Calculated properties

According to r2SCAN, amorphous Si51Ta31Hf18 oxide (remark: a learned potential made the glass) has a zero-frequency dielectric constant of 7.905.

According to r2SCAN, amorphous La0.5Ta0.5O2 (remark: a learned potential made the glass) has a zero-frequency dielectric constant of 20.673.

At the r2SCAN level, amorphous Se0.82P0.11Si0.07 (remark: a learned potential made the glass) shows a zero-frequency dielectric constant of 9.067.

According to r2SCAN, amorphous Ta90Pb10 oxide (remark: a learned potential made the glass) has a zero-frequency dielectric constant of 17.525.